Calculated properties

ωB97X-D3(BJ) predicts that gaseous InH2F⁺ (doublet, rearranged, cation of: fluorodihydridoindium) has a shortest In-H distance of 1.784 Å and a In-F distance of 2.497 Å.
ωB97X-D3(BJ) predicts that gaseous InH3(CO)⁺ (doublet, in loosely held pieces, cation of: carbonyltrihydridoindium) has a shortest In-H distance of 1.665 Å and a In-C distance of 2.607 Å.